We ran r2SCAN+rVV10//rev-vdW-DF2 on SiH2I2* on Si-terminated IrSi(011) (b < a < c) at a preadsorbed I coverage of 8.3 nm⁻² (1.57 nm² surface supercell) (remark: the same calculation in rev-vdW-DF2 missed its lab check on clean surfaces; an adsorbed state may be short-lived; it may split as it lands; it binds differently on the clean surface) and found that its weakening of adsorption relative to the clean surface (positive if weaker) is 0.24 eV.
When a complex of a Se substitutional on As and the H interstitial in zinc-blende gallium arsenide (F-43m) (charge-state-specific ground-state geometry) is calculated with DFT (r2SCAN), the minimum principal component of the elastic dipole tensor for q = 0 (positive = expansive) is 2.7 eV, the intermediate eigenvalue of the elastic dipole tensor in charge state 0 (positive for lattice expansion) is 2.7 eV and the maximum eigenvalue of the elastic dipole tensor Pij for q = 0 (positive = expansive) is 4.8 eV.
We ran DFT (r2SCAN) on an O atom (bonded to 3 In and 1 Zn at 1.93 to 2.20 Å) in amorphous In-Zn oxide (In:Zn = 2:1) (defect-free, quenched sample 3) (remark: such values missed their lab check; a learned potential made the glass) and found that its ¹⁷O C_Q is -2.85 MHz and its ηQ is 0.61.
When the reaction CoCp(CO)2 → Co(C5H5)(CO)* + CO* (dissociative adsorption) on bare Pt(111) (1.07 nm² cell) is calculated with r2SCAN+rVV10 (remark: a structure isn't fully relaxed), the net charge of the reacting Co atom from Bader analysis of the transition state is 0.71 e and the net charge of the reacting C atom from Bader analysis of the transition state is 1.07 e.